Computed values

compound & symmetry & theory & remark & energy of mixing from Cs3ScF6 and Rb3ScF6 in the Fm-3m structure [meV/atom] \\
\hline
CsRb2ScF6 & Fm-3m & LDA & doubtful: the cell and its end members may not have kept one structure & 60.09 \\
Cs2RbScF6 & Fm-3m & r2SCAN & doubtful: the cell and its end members may not have kept one structure & -40.40 \\